Computed values

## cubic BAs (F-43m), interstitial W, neutral
DFT (r2SCAN) results
remark: rough, as a distortion around the defect is nearly unstable
k<sub>stretch</sub>(W–B) for the nearest B: 7.5 eV/Å²
bond-stretching force constant between tungsten and each of its 2nd to 4th closest boron atoms: 7.5 eV/Å²
W–As stretching force constant for the 6 nearest As neighbors: 9.1 eV/Å²